Within r2SCAN meta-GGA, AlN (P63mc) (wurtzite structure, in tension along [0001], other stresses relaxed) is found to have a distance between the Al-N neighbours that the load stretches most (at 0% tensile strain) of 1.899 Å, a distance between the Al-N neighbours that the load stretches most (at 1% tensile strain) of 1.907 Å, a distance between the Al-N neighbours that the load stretches most (at 2.5% tensile strain) of 1.922 Å, a distance between the Al-N neighbours that the load stretches most (at 5% tensile strain) of 1.953 Å, a distance between the Al-N neighbours that the load stretches most (at 7.5% tensile strain) of 1.991 Å and a distance between the Al-N neighbours that the load stretches most (at 10% tensile strain) of 2.036 Å.